Calculated properties

r²SCANh run on rubidium tetraperoxomolybdate(VI) (P21/c, monoclinic) finished: ε∞ = 2.62, lowest optical phonon frequency ω_opt(Γ) = 33 cm⁻¹, max. Gamma-point phonon frequency (incl. LO/TO splitting) = 976 cm⁻¹
DFT (r2SCAN) run on LiSrSb (Pnma) finished: a-axis lattice thermal conductivity at room temperature (r2SCAN, phonon BTE) = 2.79 W m⁻¹ K⁻¹, phonon thermal conductivity along b at room temperature from r²SCAN Boltzmann transport calculations = 3.92 W m⁻¹ K⁻¹, c-axis κ_lat at room temperature from first-principles Boltzmann transport (r²SCAN) = 2.37 W m⁻¹ K⁻¹, cutoff MFP giving half of the total lattice thermal conductivity at room temperature by the BTE with the r2SCAN meta-GGA = 23.8 nm, isotopically pure average lattice thermal conductivity at room temperature (r2SCAN, BTE) = 3.06 W m⁻¹ K⁻¹, four-phonon contribution to the total scattering rate of heat-carrying phonons at room temperature (BTE, r2SCAN) = 21.0 %
hybrid DFT (HSE06) run on MgGa2SiN4 (Pmn21, orthorhombic) finished: calculated energy band gap = 4.49 eV
r²SCAN+rVV10 run on Cu2CdSiTe4 (Pmn21, orthorhombic) finished: calculated energy band gap = 0.84 eV
r²SCAN+D4 run on joséite-B (Bi4Te2S), (10-14) surface (remark: perhaps lowered by a distortion) finished: surface energy σ = 0.52 J m-2
Boltzmann equation in r²SCAN, with K's mass set to 137.3 run on K2PbIn2O6 (C2/m), temperature: 300, mass of: K, mass: 137.3 finished: directionally averaged κL at room temperature from the r2SCAN phonon BTE with one element's mass altered = 3.69 W m⁻¹ K⁻¹, largest principal value of the r2SCAN BTE lattice thermal conductivity tensor at room temperature with the mass of one element artificially altered = 4.57 W m⁻¹ K⁻¹, lattice thermal conductivity along the least conductive direction at room temperature (BTE, r2SCAN, one element's atomic mass modified) = 2.00 W m⁻¹ K⁻¹, ratio of maximum to minimum directional lattice thermal conductivity at room temperature from the Boltzmann transport equation with r2SCAN and an altered atomic mass for one element = 2.29, κ_lat (avg., isotopically pure, 300 K, r2SCAN-BTE, mass of one element modified) = 3.71 W m⁻¹ K⁻¹, r²SCAN BTE mode-averaged phonon linewidth normalized by frequency at room temperature with mass substitution on one element = 2.17 %
DFT (r2SCAN) run on La3MnFeS7 (P63, hexagonal), (0001) surface (remark: may be polar) finished: surface energy σ = 0.76 J m-2
DFT (r2SCAN) run on Ti2WIn (Fm-3m, cubic) finished: magnetization M = 0.00 Bohr magnetons per atom
DFT (r2SCAN) run on Li5MoO5 (C2/m, monoclinic), (0 0 1) surface finished: work function = 1.68 eV
DFT (r2SCAN) run on RaSc2F8 (C2/m, monoclinic) finished: magnetization M = 0.00 Bohr magnetons per atom
strained cells' levels (r²SCAN, without spin-orbit coupling) run on skutterudite Sn3Ir2S3 finished: deformation potential E_def of the valence band = 3.2 eV
hybrid DFT (HSE06) run on CaYO(BO3) (Pnma) finished: calculated energy band gap = 6.07 eV